## Cl substituting for Al at the Σ11 (113)[1-10] symmetric tilt grain boundary in L12 Al3Sc, substituting for Al 2.5 Å from the boundary plane, one solute atom per 1.11 nm²
DFT-r2SCAN results
remark: not checked against measurements
segregation energy from a substitutional site in bulk Al3Sc (negative if bound): -0.54 eV